First-principles data

Q: What does r2SCAN with HSE06 band edges give for carbon at the oxygen position (C_{O}) in monoclinic zirconia (Wyckoff position 4e at (0.43, 0.17, 0.66)) (remark: further charges may be stable)?
A: The (4+/3+) CTL above the VBM is 2.39 eV, the (4+/3+) CTL below the CBM is 2.82 eV, the (3+/+) CTL above the VBM is 2.96 eV, the (3+/+) CTL below the CBM is 2.25 eV, the (+/−) CTL above the VBM is 3.06 eV and the (+/−) CTL below the CBM is 2.15 eV.

Q: What does r2SCAN with HSE06 band edges give for an oxygen vacancy defect (Vac_{O}) in tetragonal strontium titanate (Wyckoff site 4a, (x, y, z) = (0, 0, 0.25), atomic chemical potentials minimizing the defect formation energy) (remark: further charges may be stable; By its imaginary polar vibration the perfect crystal would distort at 0 K, and these numbers are for the undistorted form)?
A: The formation energy (charge +2, Fermi level at VBM) is -6.44 eV, the formation energy (charge +1, Fermi level at VBM) is -3.05 eV and the formation energy (charge 0, Fermi level at VBM) is 0.33 eV.

Task: estimate the r2SCAN with HSE06 band edges result for the zirconium self-interstitial (Zr_{i}) in N2 Se1 Zr2 (P63/mmc, no. 194) (remark: further charges may be stable).
Answer: unpaired-spin count for q = +4 0.00 and unpaired-spin count for q = +3 1

Task: estimate the r²SCAN result for a self-trapped electron in CaZnO2 (Pna21) (remark: no self-trapped carrier was found).
Answer: polaron self-trapping energy 0.00 eV